Calculated properties

Calculations on a film of fcc Al(100) on β-Lu2Si2O7(110) with r2SCAN+rVV10 (remark: this method failed a lab check: work of separation) yield a work of separation of 0.780 J/m2.